Within DFT (r2SCAN), CoBi2O6 [P-31m] (+1.6% [0001] uniaxial strain) (remark: without LO-TO splitting) is found to have a maximum zone-center phonon frequency (no LO-TO splitting) of 510 cm^-1.